Computed values

| compound | case | method | remark | solute segregation energy, referenced to a substitutional site in bulk RhAl (negative values favour segregation) [eV] |
|---|---|---|---|---|
| germanium atom replacing aluminum at the Σ3 [1-10](111) symmetric tilt grain boundary in RhAl of CsCl type | solute at the Al site with the most free volume, 1 atom per 0.61 nm² | r2SCAN | not checked against measurements | -0.85 |